r2SCAN-D4//ωB97X-D3(BJ) gives the gas-phase dissociation SiMe3(dmp) → SiMe2(dmp) + CH3 (dmp: 3-dimethylaminopropyl) (remark: not checked against measurements) a bond dissociation energy D_0 of 3.57 eV.

CCSD(T)//ωB97X-D3(BJ) gives the loss of O2CH from Sr(O2CH)2 to give Sr(O2CH) in the gas phase (remark: not checked against measurements) a bond dissociation energy D_0 of 5.74 eV.

ωB97M-V//ωB97X-D3(BJ) gives the gas-phase dissociation SbMe2(SMe) → SbMe2 + SMe (remark: not checked against measurements) a bond dissociation energy D_0 of 2.51 eV.

r2SCAN-D4//ωB97X-D3(BJ) gives the gas-phase dissociation ZrEt → Zr + C2H5 (remark: not checked against measurements; a ground state's spin is unsure; an atom's spin-orbit lowering may be too small) a bond dissociation energy D_0 of 2.39 eV.

ωB97M-V//ωB97X-D3(BJ) gives the gas-phase dissociation RuMe(CO) → Ru(CO) + CH3 (remark: not checked against measurements) a bond dissociation energy D_0 of 2.28 eV.

PBE0-D3(BJ)//ωB97X-D3(BJ) gives the loss of one Pt atom from Pt(PF3) to give PF3 in the gas phase (remark: not checked against measurements; includes a large, rough spin-orbit shift; a ground state's spin is unsure) a bond dissociation energy D_0 of 2.89 eV.

PBE0-D3(BJ)//ωB97X-D3(BJ) gives the dissociation of CHFClI into CHFI and Cl in the gas phase (remark: not checked against measurements) a bond dissociation energy D_0 of 3.36 eV.

CCSD(T)//ωB97X-D3(BJ) gives the gas-phase dissociation PbF → Pb + F (remark: not checked against measurements; an atom's spin-orbit lowering may be too small) a bond dissociation energy D_0 of 4.11 eV.

B2GP-PLYP-D3(BJ)//ωB97X-D3(BJ) predicts that the gas-phase dissociation GaMe(tBu) → GaMe + tBu (remark: not checked against measurements) has a bond dissociation energy D_0 of 1.00 eV.

CCSD(T)//ωB97X-D3(BJ) gives the loss of one Lu atom from Lu(OH) to give OH in the gas phase (remark: not checked against measurements; an atom's spin-orbit lowering may be too small) a bond dissociation energy D_0 of 6.06 eV.

r2SCAN-D4//ωB97X-D3(BJ) gives the gas-phase dissociation SiCl2(PMe3) → SiCl2 + PMe3 (remark: not checked against measurements) a bond dissociation energy D_0 of 1.23 eV.

CCSD(T)//ωB97X-D3(BJ) predicts that the dissociation of ZnCl(NSi2H6) into Zn(NSi2H6) and Cl in the gas phase (remark: not checked against measurements) has a bond dissociation energy D_0 of 4.58 eV.